DFT results

α-cristobalite SiO$_2$(101) surface with 4.9 single silanol groups per nm², loss peak (mostly the O-H stretch of weakly hydrogen-bonded OH bonded to Si) in the infrared difference spectrum (after less before, reacting groups only, field normal to the surface, 20 cm-1 line width) of the step O-SiMe3* + AlMe2(OiPr) → O-AlMe(OiPr)* + SiMe4 (earlier: SiMe3(NMe2) binds at O-H and loses NMe2 as HNMe2), 1.6 nm² per periodic cell; r²SCAN+rVV10 (remark: not checked against measurements; the product may have lower forms); infrared intensity lost (per cell, as that of one line of the same height) 17 km/mol